{"compound": "perovskite SrTiO3 with 4 Ba for Sr and 4 Hf for Ti in 8 formula units", "system": "one quasi-random cell, stress-free, space group Cc, pseudocubic axes a ≤ b ≤ c, single domain at 0 K and fixed strain", "method": "r2SCAN+rVV10 with PBEsol's Born charges and ε∞", "remark": "this method missed its lab check; omits the quantum motion that keeps real SrTiO3 non-polar", "mean zero-frequency dielectric permittivity ε(0)": 49.5, "static dielectric constant along a": 55.3, "εb(0)": 46.7, "static permittivity εc": 46.7}
{"compound": "clean Ir(111)", "system": "band of the antisymmetric Mo-F stretch of F bonded to Mo (the higher in wavenumber of 2 such; one mode per cell) at the reacting site after the step MoF6 → MoF5* + F*, simulation cell of 1.0 nm²", "method": "r2SCAN+rVV10", "remark": "not checked against measurements; the product may have lower forms", "surface-normal component of the infrared intensity per cell [km/mol]": 12}
{"compound": "Si₂H₆* splitting into 2 SiH₃* on Si-terminated TaSi₂(10-12) precovered with 9.2 Cl per nm²", "system": "A = 1.53 nm²", "method": "optB88-vdW//rev-vdW-DF2", "remark": "the same calculation in rev-vdW-DF2 missed its lab check on clean surfaces' barriers; the surface itself rearranges; the layer rearranges into a higher form than its reference, and a lower one may exist; the layer has a lower arrangement that the search missed; counts from the reactant's rearranged layer; the top may be too high, as its layer is in a higher form than the reactant's; may include a further rebuilding of the surface; the layer is metastable; only an estimate, as no saddle converged", "reverse activation barrier from the separately adsorbed products [eV]": 1.27}
{"compound": "monoclinic ZrO2", "space_group": "P21/c", "system": "Nb on Zr's site next to Sr on Zr's site, charge -2, spin 1/2, about C1 symmetry, nucleus: Zr with 7 O at 1.99 to 2.31 Å, 3.92 Å from the atom with the most spin", "method": "DD-PBE0 on HSE06 geometries", "remark": "hardly checked against measurements for such a metal; the isotropic part lacks core polarization", "⁹¹Zr dipolar hyperfine term T (A∥ = a_iso + 2T) [MHz]": 0.78}
{"compound": "one Nb atom on free-standing monolayer 1H-MoS2 with Nb in place of one Mo", "method": "HSE06+rVV10 on r2SCAN+rVV10 geometries", "remark": "the same calculation in r2SCAN+rVV10 missed its lab check; a lower state that displaces an atom of the sheet isn't counted", "E_ads at the most favorable site, referenced to the isolated atom, positive for binding [eV]": 4.16, "most favourable site energy, adatom on the perfect sheet taken as zero [eV]": -1.47}
{"compound": "H interstitial in amorphous In-Sb-O (In:Sb = 5:1)", "system": "averaged over sites", "method": "HISS", "remark": "a learned potential made the glass; leaves out levels buried in the valence band, so may be too shallow", "filled Kohn-Sham level of H relative to the conduction band minimum, charge -1 [eV]": -2.46}
{"compound": "amorphous Ga-Zn oxide (Ga:Zn = 5:1)", "system": "O atom (bonded to 3 Ga; 2.18 Å from the defect) at an O vacancy holding one H (charge +1; as H on metal; the missing O was bonded to 3 Ga; nearest metals Ga at 1.6 Å, Ga at 1.9 Å, Ga at 2.3 Å, Ga at 3.2 Å and Ga at 3.6 Å)", "method": "r²SCAN", "remark": "such values missed their lab check; a learned potential made the glass; includes a lasting rearrangement of the glass", "electric quadrupole coupling constant C_Q of the O-17 nucleus [MHz]": 5.44, "electric field gradient asymmetry parameter": 0.43}
{"compound": "GaN", "system": "(Zn_Ga + Fᵢ) complex, charge -1, Cs symmetry, local vibrational mode: the 3rd highest of 6, mostly of atoms other than the defect's F", "method": "RPBE at r2SCAN's lattice", "remark": "may lie within the host's longitudinal optical band", "harmonic vibrational wavenumber [1/cm]": 744}
{"compound": "CH₃CCH* dissociating to CH₂CCH* + H* on Al/Cu-terminated θ-CuAl₂(101)", "method": "r2SCAN+rVV10//rev-vdW-DF2", "remark": "not checked against measurements", "ΔEr (each adsorbed species calculated separately) [eV]": 0.24}
{"compound": "Si2CN4", "space_group": "Aea2", "system": "vanadium (V, which isn't a vacancy) on C's site, with the pure elements as reservoirs", "method": "rev-vdW-DF2 with HSE06 band edges", "remark": "not converged with the cell's size; not checked against measurements", "formation energy (EF = Eg/2) [eV]": 1.45, "most stable charge state with the Fermi level at midgap [e]": 0.00}
{"compound": "Al(C₂H₅)₂(2,4-pentanedionato) on the Al-terminated (10-11) facet of Ni₂Al₃", "system": "acac: acetylacetonate", "method": "detailed balance with unit sticking on r2SCAN+rVV10//rev-vdW-DF2", "remark": "the same calculation in rev-vdW-DF2 missed its lab check on binding energies", "log10 of the rate constant for desorption in s⁻¹ at 200 °C": -11.3, "log10 of the rate constant for desorption in s⁻¹ at 300 °C": -5.8, "log10 of the rate constant for desorption in s⁻¹ at 400 °C": -1.9}
{"compound": "amorphous In-Ga-O with In:Ga = 1:1", "system": "O atom (bonded to 2 In and 2 Ga; 2.54 Å from the defect) at an O vacancy with one H 4.3 Å away (charge -1; as H on metal; the missing O was bonded to 1 In and 2 Ga; the metals nearest to the vacant site are Ga at 1.6 Å, Ga at 1.7 Å, In at 1.8 Å, Ga at 2.7 Å and Ga at 4.2 Å)", "method": "r²SCAN", "remark": "such values missed their lab check; a learned potential made the glass; metals trap two of the electrons, and in HSE06 such forms are almost never as stable as charge +1; the sign means little, as η is near 1", "electric quadrupole coupling constant C_Q of the O-17 nucleus [MHz]": -2.64, "electric field gradient asymmetry parameter": 0.94}
{"compound": "product complex of the gas-phase abstraction Sc(N(CH3)2)3 + O → Sc(CH3NCH2)(N(CH3)2)2 + OH", "system": "spin multiplicity 3", "method": "ωB97X-D3(BJ)", "entropy difference ΔS vs. free reactants (298 K, 1 bar) [J/(mol K)]": -102.9, "r(Sc–O) for the extra bond linking the two reactants [angstrom]": 1.90, "Sc-O Mayer bond order (extra bond between the reactants)": 0.89, "net charge of the first reactant fragment from Hirshfeld population analysis [e]": 0.45, "net spin population on the first reactant fragment": 2.00}
{"compound": "pair of neutral Os and Tl atoms in vacuum", "system": "lowest-lying state found, unrestricted orbitals", "method": "scalar-relativistic Hartree-Fock", "remark": "unlike r2SCAN's", "Nα − Nβ at R = 1.6 Å": 3, "Nα − Nβ at R = 1.8 Å": 3}
{"compound": "zinc-blende ZnS(110) with mixed molecular and dissociated H₂S, one per top Zn, one third as SH and H", "system": "surface Zn atom (bonded to 3 S, and to Br of the adsorbate; 2.0 Å below the adsorbate-free surface's top heavy atom) beside reacted HBr (split into Br (on Zn) and H (on S)), at a coverage of 0.82/nm²", "method": "r2SCAN ΔSCF on r2SCAN+rVV10 geometries", "remark": "its lab check passed, but had no case like this; the surface is metastable, as it has a lower form; other products may be lower", "Zn 2p3/2 relative binding energy (substrate line set to zero) [eV]": -0.14, "Zn 2p3/2 BE shift from the substrate line (initial-state part only) [eV]": -0.36, "final-state component of the Zn 2p3/2 CLS (referenced to the substrate line) [eV]": 0.22}
{"compound": "cubic InP", "space_group": "F-43m", "system": "Li interstitial at the P-core 90° Shockley partial dislocation, Burgers vector 1/6⟨112⟩, line along ⟨110⟩, glide plane (111), core structure: glide set, with the double-period reconstruction, one defect per 16.7 Å of line", "method": "HSE06 on r2SCAN geometries", "remark": "the same calculation in r2SCAN missed its lab check in Si; only the best place tried, as it's hardly bound or is repelled; includes the potential of a charged line, which depends on the cell", "segregation energy to the dislocation for charge state +1, sign chosen so that positive means attraction [eV]": -0.11}
{"compound": "a-InGaZnO₄ (low density, 5.24 g/cc)", "system": "Zn atom (bonded to 4 O; to 5 O without the defect; 2.55 Å from the defect) at an O vacancy with one H 4.2 Å away (charge -1; as H on metal; the missing O was bonded to 2 In and 1 Zn; the metals nearest to the vacant site are In at 1.6 Å, In at 1.8 Å, Zn at 2.2 Å, Zn at 2.6 Å and In at 3.4 Å)", "method": "r²SCAN", "remark": "not checked against measurements; a learned potential made the glass; metals trap two of the electrons, and in HSE06 such forms are almost never as stable as charge +1; without the cell's charged background, about 0.2 eV higher per unit of positive charge; with the core hole its sign may differ", "initial-state ΔBE(Zn 1s) vs. the Zn mean in the defect-free film [eV]": -0.14, "initial-state ΔBE(Zn 1s) vs. the same atom without the defect [eV]": 0.41}
{"compound": "hexagonal Pd₂Si", "space_group": "P-62m", "system": "Fe₂P prototype, fully relaxed shear in the (01-10)[0001] slip system", "method": "r²SCAN", "volume strain εV under 1.4% applied shear strain [%]": 0.0, "volume strain εV under 3.5% applied shear strain [%]": 0.1, "volume strain εV under 7% applied shear strain [%]": 0.4}
{"compound": "the reaction CH3CH2CH3* → CH3CHCH3* + H* on Al-terminated NiAl(100)", "method": "harmonic transition-state theory on optB88-vdW//rev-vdW-DF2", "remark": "the same calculation in rev-vdW-DF2 missed its lab check on barriers", "log₁₀ of the forward rate constant kf (s⁻¹) at 200 °C": 3.5, "log₁₀ of the forward rate constant kf (s⁻¹) at 300 °C": 4.9, "log₁₀ of the forward rate constant kf (s⁻¹) at 400 °C": 6.0, "base-10 logarithm of the per-site reverse rate constant in s⁻¹ at 300 °C and unit coverages": -0.3, "log10 of the reactive uptake coefficient per gas-surface collision at T = 300 °C": -7.2}
{"compound": "amorphous Ga-Zn-O with Ga:Zn = 2:1", "system": "O atom (bonded to 2 Ga and 1 Zn; 2.69 Å from the defect) at interstitial H (charge -1; as H on metal; nearest metals Ga at 1.5 Å, Ga at 2.5 Å, Ga at 2.8 Å, Ga at 3.0 Å and Ga at 3.1 Å)", "method": "r²SCAN", "remark": "not checked against measurements; a learned potential made the glass; usually not the lowest form at this charge; without the cell's charged background, about 0.2 eV higher per unit of positive charge; with the core hole its sign may differ", "initial-state ΔBE(O 1s) vs. the O mean in the defect-free film [eV]": -0.21, "initial-state ΔBE(O 1s) vs. the same atom without the defect [eV]": -0.02}
{"compound": "AlH(CH₃)₂(ads) → Al(CH₃)₂(ads) + H(ads) on acac-precovered (2.5 nm⁻²) Al/Sc-terminated Al₃Sc(111)", "system": "2.03 nm² cell, acac: acetylacetonate", "method": "optB88-vdW//rev-vdW-DF2", "remark": "this method puts whole depositions too far uphill", "ΔEr (each adsorbed species calculated separately) [eV]": -0.74}
{"compound": "zinc-blende GaAs", "space_group": "F-43m", "system": "vacancy of As next to interstitial H, net spin 1 μB at charge -1 and 0 μB at charge -2", "method": "DD-r2SCAN", "remark": "one charge is never the lowest (negative U); the same atoms are lower as another defect; such values missed their lab check", "E_rel (q = -2, from the q = -1 geometry) [eV]": 0.76}
{"compound": "α-CaF₂", "system": "Agᵢ", "method": "r²SCAN", "remark": "this charge state isn't settled", "minimum Ag–F interatomic distance in charge state +3 [angstrom]": 2.13}
{"compound": "α-cristobalite SiO₂(101) with a single-silanol surface concentration of 4.9 × 10¹⁴ cm⁻²", "system": "reaction O-AlEt2* + H2O2 → O-AlEt(OOH)* + C2H6 (co-reactant's ligand exchange; following O-H* + AlEt3 → O-AlEt2* + C2H6; the grafted Al is bonded to one O and one OH of the surface), simulation cell of area 1.63 nm²", "method": "r2SCAN+rVV10", "remark": "not checked against measurements; includes a rearrangement of the surface", "E_ads before reaction (negative = bound) [eV]": -0.94}